MgGa2Se2S2 in R-3m by r2SCAN+rVV10 => net magnetic moment 0.00 μB per atom
Nb-W compound Nb3W in Cmmm, No. 65 by r2SCAN => formation energy -0.01 eV per atom